Simulation summary

We ran DFT-r2SCAN on Ar solute at the Cu(111)∥bcc-Ta(110) CSL interface (lowest-energy site, 1 solute per 0.78 nm², 14:10 coincidence of surface cells, 10.2° rotation, Ta strained 3.1% and -2.7%) (remark: an idealized interface, with no sites tried inside the Ta) and found that its shortest Ar-Cu distance from the solute is 2.56 Å, its QTAIM charge of the Ar solute is -0.14 e and its Voronoi cell volume of the Ar solute is 14.3 Å³.